Simulation summary

Q: What does DFT-HSE06 give for a vacant O site in ilmenite-type SnMgO<sub>3</sub> in R-3, #148 (remark: further charges may be stable)?
A: The transition level ε(+2/+1) measured from the VBM is 2.54 eV, the transition level ε(+2/+1) measured down from the CBM is 1.98 eV, the transition level ε(+1/0) measured from the VBM is 2.79 eV and the transition level ε(+1/0) measured down from the CBM is 1.72 eV.

Task: estimate the r2SCAN+rVV10 with HSE06 band edges result for Br replacing S in DyCsS<sub>4</sub> in P4/nbm, #125 (remark: 4f levels left out).
Answer: transition level ε(0/-1) measured from the VBM 0.74 eV and transition level ε(0/-1) measured down from the CBM 1.25 eV